Relaxed structures from a DFT study of these cases:
- an added P atom in RhSi (Pnma)
- P on Si's site in RhSi (Pnma)
- P on Rh's site in RhSi (Pnma)
- P on Si's site near Si on Rh's site in RhSi (Pnma)

They can include metastable forms and reference structures, such as a clean host or a free molecule. Learned potentials proposed many of the starting structures, and made any amorphous part.

A periodic cell (PRh96Si96), relaxed in r2SCAN:
193
Lattice="-11.0899 9.2842 0 11.0899 9.2842 0 0 -9.2842 -12.7443" pbc="T T T"
Si 1.768 -6.961 -12.38
Si 1.753 -3.857 -12.366
Si -9.307 -0.774 -12.372
Si 1.757 -0.774 -12.367
Si 7.316 -0.774 -12.438
Si 1.753 2.31 -12.366
Si 7.3 2.303 -12.41
Si -3.79 5.434 -12.41
Si 1.768 5.413 -12.38
Si -3.792 -3.87 -12.347
Si -3.801 -0.774 -12.338
Si -3.792 2.323 -12.347
Rh 0.013 -5.441 -11.459
Rh 5.554 -2.294 -11.479
Rh 5.554 0.746 -11.479
Rh 5.552 3.829 -11.465
Rh -5.538 3.907 -11.465
Rh 0.013 3.894 -11.459
Rh 0.021 6.974 -11.483
Rh 0.021 10.047 -11.483
Rh -5.527 -2.333 -11.444
Rh 0.002 -2.315 -11.403
Rh -5.527 0.786 -11.444
Rh 0.002 0.768 -11.403
Rh -2.767 -5.476 -10.873
Rh 2.785 -5.413 -10.855
Rh 8.33 0.746 -10.891
Rh -8.291 0.775 -10.859
Rh -2.767 3.928 -10.873
Rh 2.785 3.865 -10.855
Rh -2.76 6.991 -10.891
Rh 2.799 6.962 -10.859
Rh -2.764 -2.316 -10.789
Rh 2.769 -2.315 -10.828
Rh -2.764 0.768 -10.789
Rh 2.769 0.768 -10.828
Si -1.021 -3.913 -9.948
Si -6.532 -0.774 -9.929
Si -1.025 -0.774 -9.877
Si 4.493 -0.774 -9.925
Si -6.548 2.34 -9.935
Si 4.502 2.289 -9.939
Si 10.068 2.286 -9.94
Si -1.021 2.365 -9.948
Si -6.588 5.447 -9.939
Si 4.542 5.397 -9.935
Si -1.022 5.451 -9.94
Si -1.016 8.511 -9.941
Si 1.028 -5.485 -9.224
Si -4.515 -2.357 -9.153
Si 6.553 0.741 -9.23
Si -4.515 0.81 -9.153
Si 6.524 3.774 -9.233
Si 1.028 3.938 -9.224
Si -4.566 3.963 -9.233
Si -4.537 6.996 -9.23
Si 1.042 6.987 -9.225
Si 1.042 10.034 -9.225
Si 0.998 -2.353 -9.138
Si 0.998 0.806 -9.138
Rh 2.724 -0.774 -8.25
Rh 8.301 2.22 -8.287
Rh -8.319 2.311 -8.285
Rh 2.749 2.349 -8.267
Rh -2.804 2.561 -8.336
Rh 8.286 5.176 -8.336
Rh -8.341 5.388 -8.267
Rh 2.771 5.426 -8.285
Rh -2.789 5.517 -8.287
Rh -2.789 8.511 -8.285
Rh 2.79 8.511 -8.281
Rh -2.731 -0.774 -8.153
Rh -5.532 -0.774 -7.666
Rh 5.505 -0.774 -7.672
Rh 5.518 2.259 -7.674
Rh -5.553 2.402 -7.676
Rh 5.537 5.335 -7.676
Rh -5.572 5.477 -7.674
Rh -0.001 5.493 -7.67
Rh 0.005 8.511 -7.671
Rh -0.001 11.528 -7.67
Rh 0.004 -4.012 -7.647
Rh -0.026 -0.774 -7.564
Rh 0.004 2.465 -7.647
Si -1.767 -2.646 -6.966
Si -1.767 1.099 -6.966
Si 3.813 6.95 -6.758
Si 3.813 10.071 -6.758
Si 3.757 0.783 -6.739
Si 9.345 3.722 -6.725
Si -7.3 3.867 -6.74
Si 3.79 3.87 -6.74
Si -1.745 4.014 -6.725
Si -7.332 6.954 -6.739
Si -1.743 7.007 -6.718
Si -1.743 10.014 -6.718
Si 1.785 -0.774 -5.965
Si 7.271 2.253 -6.019
Si -3.815 2.447 -6.031
Si 1.765 2.379 -6.001
Si 7.275 5.29 -6.031
Si -9.325 5.357 -6.001
Si 1.772 5.449 -6.022
Si -3.818 5.484 -6.019
Si -3.826 8.511 -6.017
Si 1.785 8.511 -6.02
Si 1.772 11.572 -6.022
Si -3.97 -0.774 -5.914
Si -1.575 -0.774 -5.677
Rh 5.549 3.808 -5.087
Rh -5.541 3.929 -5.087
Rh 0.018 3.968 -5.074
Rh 5.564 6.876 -5.103
Rh -5.567 6.981 -5.079
Rh 0.022 7.001 -5.071
Rh -5.567 10.04 -5.079
Rh 0.022 10.02 -5.071
Rh 5.564 10.145 -5.103
Rh 0.018 13.053 -5.074
Rh -0.021 -2.444 -5.029
Rh -0.021 0.896 -5.029
Rh 2.745 0.813 -4.469
Rh -2.754 0.929 -4.55
Rh -8.303 3.833 -4.471
Rh 8.326 3.765 -4.478
Rh 2.786 3.904 -4.471
Rh -2.764 3.971 -4.478
Rh 8.336 6.808 -4.55
Rh -8.345 6.924 -4.469
Rh -2.773 7.003 -4.462
Rh 2.805 6.968 -4.482
Rh -2.773 10.018 -4.462
Rh 2.805 10.053 -4.482
Si 4.563 8.511 -3.604
Si 4.522 2.312 -3.535
Si -1.007 2.469 -3.528
Si -6.568 5.424 -3.535
Si 4.535 5.384 -3.543
Si -1.018 5.483 -3.52
Si -6.59 8.511 -3.541
Si -1.02 8.511 -3.513
Si -1.018 11.538 -3.52
Si 4.535 11.637 -3.543
Si -1.007 14.553 -3.528
P -0.841 -0.774 -3.419
Si 1.059 0.844 -2.757
Si 6.566 3.838 -2.819
Si -4.524 3.899 -2.819
Si 1.039 3.932 -2.807
Si -10.031 6.893 -2.757
Si 6.584 6.94 -2.842
Si -4.539 6.975 -2.807
Si 1.046 6.986 -2.814
Si -4.539 10.046 -2.807
Si 1.046 10.035 -2.814
Si 6.584 10.081 -2.842
Si 1.039 13.089 -2.807
Rh 8.377 8.511 -1.991
Rh -2.778 2.363 -1.928
Rh 2.773 2.357 -1.891
Rh 2.773 5.442 -1.892
Rh -2.781 5.461 -1.872
Rh -8.336 8.511 -1.901
Rh -2.783 8.511 -1.858
Rh 2.796 8.511 -1.903
Rh -2.781 11.56 -1.872
Rh 2.773 11.579 -1.892
Rh -2.778 14.658 -1.928
Rh 2.773 14.664 -1.891
Rh 0.014 -0.774 -1.27
Rh -0.005 2.385 -1.291
Rh -5.551 5.416 -1.276
Rh 5.544 5.416 -1.304
Rh -0.006 5.464 -1.266
Rh -5.56 8.511 -1.271
Rh 0.001 8.511 -1.259
Rh 5.585 8.511 -1.341
Rh -5.551 11.605 -1.276
Rh -0.006 11.557 -1.266
Rh 5.544 11.605 -1.304
Rh -0.005 14.636 -1.291
Si -1.762 3.895 -0.363
Si 3.795 3.889 -0.362
Si -7.289 6.954 -0.37
Si 3.798 6.974 -0.363
Si 3.798 10.047 -0.363
Si -7.289 10.067 -0.37
Si 9.348 10.091 -0.403
Si -1.762 13.126 -0.363
Si 3.795 13.132 -0.362
Si -1.742 16.214 -0.403
Si -1.756 6.979 -0.315
Si -1.756 10.042 -0.315

A periodic cell (PRh96Si95), relaxed in r2SCAN:
192
Lattice="-11.0899 9.2842 0 11.0899 9.2842 0 0 -9.2842 -12.7443" pbc="T T T"
Si 1.754 -6.954 -12.381
Si -3.799 -3.863 -12.381
Si 1.758 -3.865 -12.381
Si -9.342 -0.764 -12.377
Si -3.799 -0.779 -12.381
Si 1.758 -0.777 -12.381
Si 7.288 -0.745 -12.366
Si -3.797 2.303 -12.38
Si 1.754 2.312 -12.381
Si 7.293 2.339 -12.38
Si -3.801 5.387 -12.366
Si 1.747 5.406 -12.377
Rh 0.012 -5.399 -11.452
Rh -5.546 -2.321 -11.453
Rh 5.567 -2.321 -11.461
Rh -5.538 0.766 -11.454
Rh 0.012 0.757 -11.452
Rh 5.556 0.786 -11.454
Rh 0.011 3.847 -11.46
Rh -5.534 3.856 -11.454
Rh 5.552 3.877 -11.454
Rh -0.015 6.963 -11.473
Rh 0.011 10.079 -11.46
Rh 0.014 -2.321 -11.45
Rh 8.331 0.792 -10.851
Rh -2.758 3.85 -10.851
Rh -2.754 6.963 -10.881
Rh 2.763 6.963 -10.855
Rh -2.762 -5.403 -10.846
Rh 2.786 -5.413 -10.848
Rh -2.765 -2.321 -10.844
Rh 2.791 -2.321 -10.848
Rh -8.309 0.779 -10.848
Rh -2.762 0.761 -10.846
Rh 2.786 0.771 -10.848
Rh 2.781 3.863 -10.848
Si -1.019 -3.863 -9.914
Si -6.571 -0.775 -9.92
Si -1.019 -0.779 -9.914
Si 4.531 -0.773 -9.927
Si -6.564 2.317 -9.919
Si -1.017 2.306 -9.919
Si 4.526 2.325 -9.919
Si 10.073 2.336 -9.919
Si -6.559 5.415 -9.927
Si -1.016 5.398 -9.931
Si 4.519 5.417 -9.92
Si -1.016 8.528 -9.931
Si 1.023 -5.412 -9.191
Si -4.531 -2.321 -9.191
Si 1.024 -2.321 -9.19
Si -4.527 0.771 -9.191
Si 1.023 0.77 -9.191
Si 6.566 0.778 -9.193
Si -4.524 3.864 -9.193
Si 1.019 3.863 -9.194
Si 6.563 3.872 -9.191
Si -4.514 6.963 -9.208
Si 1.008 6.963 -9.203
Si 1.019 10.064 -9.194
Rh -2.785 -0.777 -8.26
Rh 2.764 -0.775 -8.268
Rh -8.328 2.321 -8.266
Rh -2.783 2.316 -8.267
Rh 2.762 2.321 -8.266
Rh 8.307 2.326 -8.267
Rh -8.326 5.417 -8.268
Rh -2.782 5.417 -8.281
Rh 2.758 5.419 -8.271
Rh 8.305 5.419 -8.26
Rh -2.782 8.509 -8.281
Rh 2.758 8.508 -8.271
Rh -0.01 -3.867 -7.658
Rh -5.558 -0.774 -7.659
Rh -0.01 -0.775 -7.658
Rh 5.537 -0.778 -7.669
Rh -5.555 2.321 -7.66
Rh -0.011 2.317 -7.661
Rh 5.535 2.321 -7.66
Rh -5.553 5.42 -7.669
Rh -0.013 5.415 -7.671
Rh 5.532 5.416 -7.659
Rh -0.013 8.512 -7.671
Rh -0.011 11.609 -7.661
Si -1.753 -2.321 -6.73
Si -1.753 0.772 -6.73
Si 3.793 0.773 -6.736
Si -7.297 3.869 -6.736
Si -1.753 3.869 -6.741
Si 3.793 3.87 -6.737
Si 9.337 3.87 -6.73
Si -7.297 6.963 -6.737
Si -1.753 6.963 -6.744
Si 3.793 6.963 -6.737
Si -1.753 10.058 -6.741
Si 3.793 10.056 -6.737
Si -3.792 -0.773 -6
Si 1.756 -0.771 -6.006
Si -3.79 2.321 -6.005
Si 1.755 2.323 -6.006
Si 7.3 2.321 -6.005
Si -9.334 5.413 -6.006
Si -3.792 5.418 -6.016
Si 1.754 5.418 -6.012
Si 7.298 5.415 -6
Si -3.792 8.508 -6.016
Si 1.754 8.509 -6.012
Si 1.755 11.603 -6.006
Rh 0.013 -2.321 -5.082
Rh 0.011 0.779 -5.076
Rh -5.534 3.872 -5.084
Rh 0.013 3.876 -5.086
Rh 5.56 3.866 -5.079
Rh -5.534 6.963 -5.085
Rh 0.013 6.963 -5.089
Rh 5.56 6.963 -5.08
Rh -5.534 10.055 -5.084
Rh 0.013 10.05 -5.086
Rh 5.56 10.061 -5.079
Rh 0.011 13.148 -5.076
Rh -2.759 0.773 -4.463
Rh 2.782 0.777 -4.473
Rh -8.308 3.865 -4.473
Rh -2.761 3.876 -4.48
Rh 2.786 3.873 -4.477
Rh 8.331 3.869 -4.463
Rh -8.307 6.963 -4.475
Rh -2.761 6.963 -4.483
Rh 2.788 6.963 -4.479
Rh 8.331 6.963 -4.46
Rh -2.761 10.05 -4.48
Rh 2.786 10.053 -4.477
Si -1.018 -0.77 -3.556
Si -1.017 2.331 -3.551
Si 4.526 2.319 -3.551
Si -6.57 5.416 -3.552
Si -1.02 5.42 -3.552
Si -6.57 8.51 -3.552
Si -1.02 8.506 -3.552
Si -1.017 11.595 -3.551
Si 4.526 11.607 -3.551
Si -1.018 14.697 -3.556
Si 4.532 5.414 -3.549
Si 4.532 8.512 -3.549
Si 1.013 0.778 -2.81
Si -4.529 3.878 -2.826
Si 1.022 3.878 -2.825
Si 6.568 3.863 -2.814
Si -10.073 6.963 -2.827
Si -4.53 6.963 -2.828
Si 1.025 6.963 -2.829
Si 6.561 6.963 -2.816
Si -4.529 10.049 -2.826
Si 1.022 10.048 -2.825
Si 6.568 10.063 -2.814
Si 1.013 13.148 -2.81
Rh -2.784 2.346 -1.898
Rh 2.76 2.326 -1.897
Rh -2.787 5.427 -1.897
Rh 2.767 5.419 -1.896
Rh -8.339 8.514 -1.895
Rh -2.787 8.499 -1.897
Rh 2.767 8.508 -1.896
Rh 8.328 8.515 -1.865
Rh -2.784 11.58 -1.898
Rh 2.76 11.6 -1.897
Rh -2.762 14.695 -1.865
Rh 2.751 14.697 -1.895
Rh -0.021 -0.788 -1.285
Rh -0.01 2.343 -1.29
Rh -5.564 5.421 -1.291
Rh -0.01 5.428 -1.291
Rh 5.544 5.412 -1.288
Rh -5.564 8.505 -1.291
Rh -0.01 8.499 -1.291
Rh 5.544 8.514 -1.288
Rh -5.557 11.595 -1.291
Rh -0.01 11.583 -1.29
Rh 5.533 11.616 -1.291
Rh -0.021 14.715 -1.285
Si -1.752 3.886 -0.362
Si 3.794 3.867 -0.366
Si -7.309 6.963 -0.367
Si -1.753 6.963 -0.358
Si 3.797 6.963 -0.365
Si -1.752 10.041 -0.362
Si -7.303 10.06 -0.365
Si 3.794 10.059 -0.366
Si 9.335 10.102 -0.366
Si -1.755 13.109 -0.366
Si 3.787 13.151 -0.365
P -1.76 16.247 -0.39

A periodic cell (PRh95Si96), relaxed in r2SCAN:
192
Lattice="-11.0899 9.2842 0 11.0899 9.2842 0 0 -9.2842 -12.7443" pbc="T T T"
Si 1.749 -6.973 -12.375
Si -3.791 -3.859 -12.358
Si 1.764 -3.869 -12.376
Si -9.352 -0.779 -12.386
Si -3.791 -0.784 -12.358
Si 1.764 -0.773 -12.376
Si 7.287 -0.773 -12.396
Si -3.789 2.306 -12.38
Si 1.749 2.331 -12.375
Si 7.301 2.336 -12.38
Si -3.803 5.415 -12.396
Si 1.738 5.421 -12.386
Rh 5.552 -2.321 -11.492
Rh 5.553 0.799 -11.461
Rh -5.537 3.843 -11.461
Rh 0.007 3.866 -11.465
Rh 0.002 6.963 -11.477
Rh 0.007 10.06 -11.465
Rh 0.01 -5.412 -11.446
Rh -5.533 -2.321 -11.431
Rh 0.013 -2.321 -11.432
Rh -5.532 0.766 -11.443
Rh 0.01 0.77 -11.446
Rh 5.558 3.877 -11.443
Rh 2.781 -5.429 -10.851
Rh 2.786 -2.321 -10.852
Rh 2.781 0.787 -10.851
Rh 8.326 0.764 -10.879
Rh -2.764 3.878 -10.879
Rh -2.767 6.963 -10.883
Rh -2.761 -5.41 -10.826
Rh -2.761 -2.321 -10.801
Rh -8.307 0.758 -10.848
Rh -2.761 0.768 -10.826
Rh 2.783 3.884 -10.848
Rh 2.783 6.963 -10.847
Si -1.02 -3.872 -9.899
Si -6.559 -0.775 -9.906
Si -1.02 -0.77 -9.899
Si 4.522 -0.77 -9.947
Si -6.567 2.316 -9.921
Si -1.02 2.328 -9.927
Si 4.523 2.326 -9.921
Si 10.07 2.314 -9.927
Si -6.568 5.412 -9.947
Si -1.017 5.421 -9.939
Si 4.531 5.417 -9.906
Si -1.017 8.505 -9.939
Si 1.018 -5.428 -9.194
Si 1.024 -2.321 -9.18
Si -4.526 0.787 -9.177
Si 1.018 0.786 -9.194
Si 6.562 0.761 -9.215
Si -4.528 3.881 -9.215
Si 1.019 3.88 -9.204
Si 6.564 3.856 -9.177
Si -4.53 6.963 -9.229
Si 1.021 6.963 -9.21
Si 1.019 10.047 -9.204
Si -4.531 -2.321 -9.148
Rh 2.762 -0.768 -8.276
Rh -8.33 2.319 -8.271
Rh 2.76 2.323 -8.271
Rh 8.305 2.286 -8.276
Rh -2.784 2.356 -8.276
Rh -8.328 5.41 -8.276
Rh -2.783 5.433 -8.291
Rh 2.765 5.414 -8.265
Rh -2.783 8.493 -8.291
Rh 2.765 8.512 -8.265
Rh -2.777 -0.766 -8.205
Rh 8.313 5.409 -8.205
Rh 0.003 -3.89 -7.654
Rh 0.003 -0.752 -7.654
Rh 5.531 -0.79 -7.686
Rh 5.53 2.288 -7.667
Rh -5.56 2.354 -7.667
Rh -0.009 2.353 -7.666
Rh -5.559 5.432 -7.686
Rh -0.006 5.429 -7.669
Rh -0.006 8.498 -7.669
Rh -0.009 11.574 -7.666
Rh -5.561 -0.747 -7.637
Rh 5.529 5.389 -7.637
Si -1.679 -2.321 -6.769
Si -1.742 0.825 -6.73
Si 3.789 0.766 -6.741
Si 9.348 3.817 -6.73
Si -7.301 3.876 -6.741
Si -1.74 3.902 -6.745
Si 3.789 3.858 -6.734
Si -7.307 6.963 -6.742
Si -1.74 6.963 -6.745
Si 3.783 6.963 -6.736
Si -1.74 10.025 -6.745
Si 3.789 10.068 -6.734
Si 1.759 -0.773 -6.006
Si -3.804 -0.582 -5.99
Si 7.292 2.234 -6.025
Si 1.757 2.322 -6.014
Si -3.798 2.408 -6.025
Si 7.286 5.224 -5.99
Si -9.331 5.415 -6.006
Si -3.799 5.445 -6.037
Si 1.761 5.416 -6.002
Si -3.799 8.482 -6.037
Si 1.761 8.51 -6.002
Si 1.757 11.605 -6.014
Rh 0.01 -2.321 -5.086
Rh 0.019 0.815 -5.095
Rh 5.555 3.785 -5.082
Rh -5.536 3.919 -5.087
Rh 0.019 3.899 -5.082
Rh -5.532 6.963 -5.09
Rh 0.008 6.963 -5.078
Rh -5.536 10.007 -5.087
Rh 0.019 10.028 -5.082
Rh 5.555 10.141 -5.082
Rh 0.019 13.111 -5.095
Rh 5.503 6.963 -5.039
P 7.882 6.963 -4.663
Rh 2.783 0.763 -4.475
Rh 2.786 3.844 -4.473
Rh -8.307 3.879 -4.475
Rh -2.755 3.948 -4.48
Rh -8.295 6.963 -4.471
Rh -2.76 6.963 -4.48
Rh 2.76 6.963 -4.474
Rh -2.755 9.978 -4.48
Rh 2.786 10.083 -4.473
Rh -2.738 0.964 -4.449
Rh -2.738 12.962 -4.449
Si -1.008 -0.72 -3.595
Si 4.516 5.373 -3.577
Si 4.516 8.554 -3.577
Si -1.008 14.646 -3.595
Si 4.52 2.273 -3.538
Si -1 2.374 -3.536
Si -6.574 5.433 -3.535
Si -1.009 5.434 -3.53
Si -6.574 8.493 -3.535
Si -1.009 8.492 -3.53
Si -1 11.552 -3.536
Si 4.52 11.654 -3.538
Si 1.018 0.78 -2.823
Si 6.575 3.815 -2.834
Si -4.517 3.9 -2.822
Si 1.029 3.875 -2.813
Si -10.098 6.963 -2.845
Si -4.521 6.963 -2.822
Si 1.034 6.963 -2.808
Si -4.517 10.026 -2.822
Si 1.029 10.051 -2.813
Si 6.575 10.112 -2.834
Si 1.018 13.146 -2.823
Si 6.456 6.963 -2.722
Rh 8.297 8.516 -1.979
Rh -2.793 14.695 -1.979
Rh 2.759 2.292 -1.891
Rh -2.777 2.361 -1.882
Rh -2.781 5.437 -1.875
Rh 2.77 5.393 -1.899
Rh -8.342 8.498 -1.89
Rh -2.781 8.489 -1.875
Rh 2.77 8.533 -1.899
Rh -2.777 11.565 -1.882
Rh 2.759 11.634 -1.891
Rh 2.748 14.712 -1.89
Rh -0.033 -0.769 -1.306
Rh -0.01 2.328 -1.288
Rh 5.538 5.328 -1.298
Rh -5.56 5.43 -1.277
Rh -0.004 5.424 -1.276
Rh -5.56 8.496 -1.277
Rh -0.004 8.503 -1.276
Rh 5.538 8.599 -1.298
Rh -5.557 11.564 -1.29
Rh -0.01 11.598 -1.288
Rh 5.533 11.647 -1.29
Rh -0.033 14.695 -1.306
Si 3.782 3.842 -0.364
Si 3.797 6.963 -0.395
Si -7.301 10.039 -0.354
Si 3.782 10.085 -0.364
Si 9.336 10.065 -0.391
Si -1.754 13.146 -0.391
Si 3.788 13.171 -0.354
Si -1.776 16.247 -0.409
Si -1.751 3.885 -0.348
Si -7.301 6.963 -0.35
Si -1.746 6.963 -0.33
Si -1.751 10.041 -0.348

A periodic cell (PRh95Si96), relaxed in r2SCAN:
192
Lattice="-11.0899 9.2842 0 11.0899 9.2842 0 0 -9.2842 -12.7443" pbc="T T T"
Si 1.758 -6.948 -12.386
Si -3.8 -3.866 -12.359
Si 1.756 -3.861 -12.371
Si -9.33 -0.759 -12.386
Si -3.799 -0.778 -12.363
Si 1.75 -0.785 -12.364
Si 7.296 -0.775 -12.391
Si -3.785 2.321 -12.387
Si 1.751 2.304 -12.367
Si 7.3 2.325 -12.376
Si -3.786 5.43 -12.41
Si 1.768 5.41 -12.368
Rh -5.534 -2.318 -11.456
Rh 5.559 -2.317 -11.46
Rh -5.53 0.79 -11.46
Rh -5.529 3.887 -11.463
Rh 0.007 3.861 -11.468
Rh 5.556 3.853 -11.451
Rh 0.019 6.973 -11.477
Rh 0.012 10.072 -11.466
Rh 0.009 -5.409 -11.446
Rh 0.006 -2.326 -11.418
Rh 0.007 0.754 -11.439
Rh 5.558 0.764 -11.446
Rh -8.302 0.79 -10.86
Rh 8.329 0.768 -10.865
Rh -2.761 3.885 -10.886
Rh 2.784 3.856 -10.852
Rh -2.754 6.965 -10.879
Rh 2.787 6.974 -10.857
Rh -2.765 -5.414 -10.828
Rh 2.787 -5.41 -10.849
Rh -2.765 -2.319 -10.807
Rh 2.782 -2.324 -10.829
Rh -2.763 0.771 -10.833
Rh 2.784 0.762 -10.837
Si -1.022 -3.879 -9.896
Si -6.559 -0.76 -9.935
Si -1.026 -0.77 -9.891
Si 4.524 -0.78 -9.913
Si -6.558 2.337 -9.931
Si -1.021 2.328 -9.93
Si 4.529 2.311 -9.916
Si 10.066 2.316 -9.923
Si -6.564 5.421 -9.922
Si -1.011 5.421 -9.945
Si 4.529 5.412 -9.934
Si -1.015 8.513 -9.939
Si 1.027 -5.443 -9.201
Si -4.545 -2.314 -9.182
Si 1.018 -2.322 -9.15
Si -4.533 0.793 -9.194
Si 1.022 0.798 -9.192
Si 6.566 0.764 -9.192
Si -4.519 3.884 -9.209
Si 1.018 3.878 -9.211
Si 6.553 3.854 -9.184
Si -4.518 6.965 -9.205
Si 1.023 6.969 -9.211
Si 1.022 10.05 -9.215
Rh 2.759 -0.764 -8.254
Rh -8.323 2.318 -8.275
Rh -2.784 2.334 -8.274
Rh 2.765 2.328 -8.268
Rh 8.305 2.313 -8.257
Rh -8.326 5.403 -8.258
Rh -2.781 5.422 -8.288
Rh 2.763 5.412 -8.284
Rh -2.783 8.508 -8.28
Rh 2.762 8.523 -8.286
Rh -2.78 -0.762 -8.187
Rh 8.309 5.404 -8.206
Rh 5.532 -0.786 -7.661
Rh -5.56 -0.745 -7.673
Rh -5.554 2.348 -7.666
Rh 5.537 2.303 -7.651
Rh -0.007 2.359 -7.666
Rh -5.557 5.426 -7.669
Rh -0.01 5.43 -7.679
Rh 5.526 5.409 -7.674
Rh -0.013 8.508 -7.676
Rh -0.006 11.566 -7.67
Rh 0.015 -3.935 -7.634
Rh 0.007 -0.718 -7.627
Si -1.612 -2.33 -6.894
Si 3.772 6.97 -6.762
Si -1.751 0.811 -6.718
Si 3.792 0.779 -6.731
Si 9.352 3.833 -6.729
Si -7.292 3.862 -6.735
Si -1.749 3.89 -6.742
Si 3.803 3.872 -6.741
Si -7.316 6.964 -6.731
Si -1.756 6.965 -6.744
Si -1.758 10.042 -6.732
Si 3.798 10.061 -6.746
Si 1.755 -0.757 -5.972
Si 7.3 2.314 -5.984
Si -3.794 2.367 -6.017
Si 1.764 2.354 -6.014
Si -9.311 5.385 -5.982
Si -3.802 5.43 -6.023
Si 1.757 5.43 -6.026
Si 7.251 5.469 -5.981
Si -3.801 8.501 -6.011
Si 1.753 8.504 -6.026
Si 1.768 11.569 -6.024
Si -3.846 -0.741 -5.949
Rh 0.016 0.849 -5.091
Rh -5.534 3.874 -5.081
Rh 0.017 3.918 -5.086
Rh 5.575 3.891 -5.082
Rh -5.553 6.955 -5.078
Rh 0 6.966 -5.085
Rh 5.539 7.005 -5.114
Rh 0.01 10.016 -5.081
Rh -5.535 10.053 -5.079
Rh 5.553 10.079 -5.082
Rh 0.04 13.05 -5.092
Rh -0.054 -2.376 -5.03
Rh 2.786 0.809 -4.475
Rh -2.76 0.852 -4.475
Rh -8.294 3.824 -4.466
Rh -2.761 3.915 -4.475
Rh 2.796 3.898 -4.48
Rh 8.359 3.898 -4.468
Rh -8.333 6.957 -4.466
Rh -2.775 6.955 -4.476
Rh 2.764 6.971 -4.483
Rh -2.766 10.03 -4.469
Rh 2.783 10.04 -4.478
P 8.684 6.643 -4.372
Si -0.969 -0.644 -3.565
Si 4.541 2.335 -3.556
Si 4.527 5.434 -3.571
Si -6.571 8.513 -3.554
Si 4.507 8.531 -3.561
Si -1.012 2.382 -3.549
Si -6.572 5.411 -3.545
Si -1.026 5.435 -3.535
Si -1.032 8.489 -3.536
Si -1.013 11.542 -3.541
Si 4.536 11.607 -3.538
Si -0.812 14.486 -3.478
Si 1.046 0.825 -2.818
Si -4.526 3.876 -2.815
Si 1.032 3.897 -2.825
Si 6.581 3.868 -2.814
Si -10.06 6.981 -2.784
Si -4.54 6.959 -2.818
Si 1.021 6.961 -2.821
Si 6.499 7.002 -2.846
Si -4.532 10.047 -2.818
Si 1.023 10.019 -2.819
Si 6.576 10.068 -2.826
Si 1.094 13.066 -2.771
Rh 8.327 5.539 -2.025
Rh 8.316 8.499 -1.967
Rh -2.777 2.342 -1.894
Rh 2.774 2.352 -1.901
Rh -2.786 5.431 -1.875
Rh 2.772 5.433 -1.896
Rh -8.329 8.533 -1.9
Rh -2.789 8.476 -1.878
Rh 2.764 8.5 -1.889
Rh -2.774 11.562 -1.903
Rh 2.777 11.558 -1.884
Rh 2.762 14.693 -1.89
Rh -0.014 -0.728 -1.303
Rh -0.006 2.356 -1.292
Rh -5.56 5.409 -1.282
Rh -0.007 5.426 -1.277
Rh 5.559 5.431 -1.305
Rh -5.56 8.511 -1.286
Rh -0.012 8.483 -1.273
Rh 5.544 8.534 -1.289
Rh -0.006 11.548 -1.28
Rh -5.544 11.616 -1.294
Rh 5.541 11.597 -1.285
Rh -0.009 14.678 -1.277
Si -1.759 3.882 -0.351
Si 3.803 3.887 -0.367
Si -7.3 6.97 -0.371
Si 3.796 6.966 -0.353
Si -1.759 10.029 -0.352
Si -7.293 10.076 -0.372
Si 9.34 10.078 -0.379
Si 3.791 13.138 -0.365
Si -1.758 13.152 -0.412
Si -1.73 16.274 -0.384
Si -1.754 6.956 -0.33
Si 3.795 10.039 -0.342
